formula	symmetry	theory	atomic volume [A^3/atom]
GaC3N5	P1, triclinic	r2SCAN+rVV10	15.9